Calculated properties

c-silicon, substitutional manganese impurity, charge -1, spin 2, about Cs symmetry, nucleus: Si with 4 Si at 2.33 to 2.36 Å, 3.94 Å from the atom with the most spin by PBEsol on HSE06 geometries (remark: may be spin-contaminated; the isotropic part lacks core polarization) -> ²⁹Si a_iso -6.04 MHz, ²⁹Si anisotropic hyperfine parameter b (with A∥ = a + 2b) -0.66 MHz
4H-silicon carbide, substitutional aluminum on the silicon site, 4H polytype, charge 0, spin 1/2, on the hexagonal site of Si, about C1 symmetry, nucleus: Si with 4 C at 1.86 to 1.90 Å, 1.86 Å from the atom with the most spin by PBEsol on HSE06 geometries (remark: the cell is far too small for this state; sensitive to the k-mesh; rough, as it's sensitive to the k-mesh; the isotropic part lacks core polarization) -> ²⁹Si a_iso 5.83 MHz, ²⁹Si anisotropic hyperfine parameter b (with A∥ = a + 2b) -1.00 MHz
β-Si3N4 in P63/m, Ge on Si's site next to interstitial O, charge -1, spin 1/2, about C1 symmetry, nucleus: Si with 1 O at 1.76 Å and 4 N at 1.77 to 1.90 Å, 1.76 Å from the atom with the most spin by r2SCAN on HSE06 geometries (remark: this charge is never the stable one; the isotropic part lacks core polarization) -> ²⁹Si a_iso 26.4 MHz, ²⁹Si anisotropic hyperfine parameter b (with A∥ = a + 2b) -0.49 MHz
quartz (silica) in P3221, pair made of substitutional carbon on the silicon site and substitutional aluminum on the silicon site, charge 0, spin 1/2, about C1 symmetry, nucleus: Si with 4 O at 1.60 to 1.66 Å, 1.66 Å from the atom with the most spin by PBEsol on HSE06 geometries (remark: the isotropic part lacks core polarization) -> ²⁹Si a_iso 38.6 MHz, ²⁹Si anisotropic hyperfine parameter b (with A∥ = a + 2b) -0.73 MHz